Calculated properties

Calculations on Sn substituting for Zr in ZrS (I41md) (1 in 18) with rev-vdW-DF2 yield a computed energy separation between the highest filled and lowest empty states of 0.000 eV.

With WC, we obtain for a neutral Li interstitial in Ga2NP (Cm) (24-atom cell) a computed energy separation between the highest filled and lowest empty states of 0.000 eV.

Calculations on silicon-site iron (Fe_Si) in trigonal Mg2SiO4 (P-3m1) (1 in 6) with r²SCAN+SOC (remark: doubtful: the run may have ended in a false, metastable or unconverged electronic or spin state) yield a computed energy separation between the highest filled and lowest empty states of 0.000 eV.

With HSE06, we obtain for cadmium-site gallium (Ga_Cd) in monoclinic Pb3CdS2Te2 (Pm) (1 in 4) a computed energy separation between the highest filled and lowest empty states of 0.000 eV.